DFT results

regular C-C bond with added H near the interface of SiO2 on the polar faces of 4H-SiC (model 4), distance from interface 1 1.1 Å, within 4H-SiC, (0001) Si-face in contact with SiO2 by DFT-HSE06 (remark: one site in one model; the passivant doesn't stay bonded at the defect; the defect moves or rebonds away from this site; this method missed its lab check) => Fermi level above the 4H-SiC VBM at which charge states +1 and 0 have equal formation energy 1.69 eV, Fermi level above the 4H-SiC VBM at which charge states 0 and -1 have equal formation energy 2.27 eV